formula  system  theory  interatomic distance R(Al-C) of the newly created bond in the second product [Å]  Al–C Mayer bond order in the second product (new bond)  q_Hirshfeld(Al) in product 2 [e]
gas-phase ligand exchange Ru(EtCp)(dmpd) + AlCl3 → Ru(dmpd)Cl + Al(EtCp)Cl2  dmpd: 2,4-dimethylpentadienyl  ωB97X-D3(BJ)  2.18  2.16  0.45